Pb<sub>2</sub>SnSSe<sub>2</sub> in P-3m1, no. 164, (10-10) biaxial strain, ε = -1% by optB86b-vdW => cell volume per atom 27.2 Å³ per atom
Sc<sub>3</sub>ZnIn<sub>3</sub>Si<sub>2</sub> in P-62m, no. 189 by AM05 => cell volume per atom 19.2 Å³ per atom